Calculated properties

1. hydroxylated monoclinic HfO2 (-111) facet with 2.3 terminal OH and 2.3 μ-OH groups per nm², Si atom (bonded to 2 H and N, and to 2 O of the surface) of intact adsorbed SiH3(NMe2), surface coverage 0.76 nm⁻²: r2SCAN+rVV10 min. Si-H bond distance 1.51 angstrom, length of the longest silicon–hydrogen bond 1.59 angstrom, bond length d(Si-N) 1.86 angstrom, d_min(Si_ads–O_surf) 1.80 angstrom, longest Si–O bond length to the surface 1.82 angstrom, height relative to the topmost heavy atom of the surface before adsorption 0.3 angstrom